Computed values

## Cd2BiAsS6 [P312, #149]
DFT-PBE results
relative energy vs. the P-31m ordering with 67% heteroatomic pairs: -5.340 meV/atom